Calculated properties

Q: What does LDA give for Ca4PbTe5 (space group I4/mmm) (remark: doubtful: it includes the strain energy of another functional's geometry)?
A: The energy of formation is -1.4 eV per atom.

Task: estimate the r2SCAN result for Zn2SiO4-V.
Answer: energy of formation -2.2 eV per atom
In experiments on Zn2SiO4 (R-3), the formation enthalpy is -1636.7 kJ/mol (298 K).

Q: What does r2SCAN give for Al5P4As (space group Cm)?
A: The energy of formation is -0.7 eV per atom.

Q: What does rMS-RPBEl give for SnHgS2 (space group R-3m) (remark: doubtful: it includes the strain energy of another functional's geometry)?
A: The energy of formation is -0.2 eV per atom.

Q: What does HSE06 give for RbKMgSnTe4 (space group I222)?
A: The energy of formation is -0.9 eV per atom.

Q: What does HSE06 give for Rh2Ag2Cu10TaAl (space group Fmm2) (remark: doubtful: it includes the strain energy of another functional's geometry)?
A: The energy of formation is 0.1 eV per atom.

Q: What does r²SCAN+rVV10 give for Co4Cu (space group I4/m) (remark: doubtful: it includes the strain energy of another functional's geometry)?
A: The energy of formation is 0.1 eV per atom.

Q: What does rVV10 give for VTeSe4 (space group P-1)?
A: The energy of formation is -0.3 eV per atom.